DFT results

Q: What does PBEsol give for a (110) thin film of In2CuAu3 (~8 Å thick)?
A: The density of electronic states g(E) within roughly 0.2 eV on either side of the Fermi level is 0.402 states/eV per atom.

Q: What does MS2 give for a neutral Li interstitial in 2H-SiC (space group P63mc) (36-atom cell, C-rich) (remark: doubtful: it includes the strain energy of another functional's geometry)?
A: The formation energy E_f is 3.50 eV.